DFT results

Crystal & Case & Method & Remark & Surface segregation energy from the sixth layer, with the Cl at the top-layer site going to ½ Cl2 gas (negative if favored) [eV] \\
\hline
chlorine-covered germanium (110) surface & neutral Te atom on Ge's site, slab model with a 1.36 nm² lateral cell & HSE06-D3(BJ)//r2SCAN+rVV10 & r2SCAN+rVV10 missed its lab check; includes the strain of a crowded layer; its electronic state is in doubt & -0.51 \\